Simulation summary

* wurtzite zinc oxide, (S_O–S_O) defect complex, charge +2, atom: S with 1 S at 2.16 Å and 4 Zn at 2.33 to 2.74 Å, part of the defect: r2SCAN ΔSCF (remark: such values missed their lab check, which had only other elements) initial-state S 2p binding-energy shift with respect to the S_O defect with charge 0 2.75 eV
* diamond cubic silicon (space group Fd3̄m, No. 227), (S_Si–Oᵢ) defect complex, charge +2, atom: S with 4 Si at 2.33 to 2.47 Å and 1 O at 2.84 Å, part of the defect: r2SCAN ΔSCF (remark: such values missed their lab check, which had only other elements; one k-point can split like atoms by about 0.3 eV) initial-state S 2p binding-energy shift with respect to the S_Si defect with charge 0 1.17 eV